1. Ba2AuP (#225): HSE03 mean electron effective mass 0.16 electron masses
2. La6ZnIn(100) (#139), 5.3 Å film: HSE06 work function 2.9 eV
3. K2AgVCl6(10-10) (#164), 5.9 Å film: PBEsol surface energy 0.1 J/m²
4. Co3Si(100) (#59), 4.0 Å film: HSE06 (remark: doubtful: it includes the strain energy of another functional's geometry) surface energy 1.2 J/m²
5. Ti4AuSbN2 (P-6m2), Pb substituting for Sb, 1 in 4: vdW-DF2 (remark: doubtful: it includes the strain energy of another functional's geometry) substitution energy 0.4 eV
6. Ni5InTe (#123): LDA density of states within about 0.4 eV of the Fermi level 0.643 states/eV per atom
7. Na2MnGeO4 (#7): LDA largest spin moment on one atom 4.709 μB
8. ScAgZn2(110) (#225), 18.0 Å film: PBEsol computed band gap 0.0 eV
9. Hg2ZnS3(100) (#36), 18.1 Å film: PBEsol surface energy 0.2 J/m²
10. RbSn2Cl5 (I4/mcm), Ga substituting for Sn, 12.5% Ga: r2SCANh (remark: doubtful) computed widest gap near the Fermi level 2.006 eV
11. Ca6SnO8 (#225), substitutional S impurity at the O site (S_{O}) (6-fold site), 1 in 16: sX-LDA computed widest gap near the Fermi level 3.939 eV, computed gap between filled and empty levels 3.939 eV
12. ScSe5 (#63), substitutional Te impurity at the Se site (Te_{Se}) (3-fold site), 1 in 30: r2SCAN+D3(BJ) (remark: doubtful) density of states within about 0.4 eV of the Fermi level 0.316 states/eV per atom
13. Cd2Sn2P3Sb (#5): PBEsol formation energy 0.0 eV per atom
14. Pd4Cu3Ga2(10-10) (#164), 7.2 Å film: HSE06 computed band gap 0.0 eV
15. ScAl2 (#65), neutral Al self-interstitial (Al_{i}), 72-atom cell, Al-rich: PET-OMat-S (machine-learned potential) formation energy 2.5 eV
16. Cs2Y2S3Te(11-20) (#156), 8.3 Å film: PBEsol ionization potential 3.9 eV